First-principles data

- rock-salt tin monotelluride: r²SCAN+rVV10 minimum site-exchange energy of two unlike atoms 1.57 eV
- ThMnSi₂ in Cmcm: r2SCAN minimum site-exchange energy of two unlike atoms 1.29 eV